Computed values

Compound & Symmetry & Functional & Theoretical widest gap near the Fermi level [eV] & Theoretical gap between filled and empty levels [eV] \\
\hline
ScIn2GaO6 & R3 & HSE06 & 3.742 & 3.742 \\